Calculated properties

formula & space group & theory & formation energy [eV/atom] \\
\hline
LiLuPb & P-62m & r2SCAN & -0.57 \\
CsAgGeF6 & P312 & r2SCAN & -2.51 \\